Computed values

At the DD-r²SCAN level, substitutional Cd (Cd$_{Si}$) in silicon (in its lowest form at each charge) (remark: the spin is unsure) shows an isotropic principal value of the elastic dipole (positive if it expands the crystal) (charge +1, Fermi level at the valence band top) of 6.8 eV.